DFT results

crystal  symmetry  functional  remark  mean distance between the ytterbium site and the 4 closest atoms [Å]
BaYbCu2Se2F2  P4mm, #99  PBEsol  doubtful: the pseudopotential, basis or grid may have caused an error  2.275